Simulation summary

[DFT (PBE)] MgPbSeTe [R3m], Mg-site Au, dopant: Au, 14.3%: calculated largest gap near EF = 0.489 eV, calculated energy gap between occupied and unoccupied states = 0.000 eV
[r2SCAN meta-GGA] NbPS [Immm]: density of electronic states g(E) within roughly 0.2 eV on either side of the Fermi level = 0.536 states/eV per atom
[r2SCAN meta-GGA] HfTiSi2Ge2 [P2]: E_form = -0.43 eV atom⁻¹
[revPBE] MoHfN2 [P-6m2], neutral Mo monovacancy, 36 atoms per supercell, pure elements as reference (remark: doubtful: it includes the strain energy of another functional's geometry): E_form = -1.16 eV
[r2SCAN meta-GGA] LiNb2O5 [Pmmn]: density of electronic states g(E) within roughly 0.4 eV on either side of the Fermi level = 0.105 states/eV per atom
[DFT (PBE)] Sn3Si (11-20) [R3m], film thickness: 4.5 Å, termination: H: calculated smallest valence-to-conduction band gap at the same k-point = 1.832 eV
[DFT (PBE)] half-Heusler NiTiSi (110), 7.9 Å thick layer: avg. NN distance rNN = 2.339 Å, slab thickness between the outermost nuclei = 5.901 Å, shortest interatomic distance = 2.304 Å
[PBE+D3(BJ)] SnSiGe2 [Pmn21], Sn-site In, 1/8 substitution: density of electronic states g(E) within roughly 0.4 eV on either side of the Fermi level = 0.096 states/eV per atom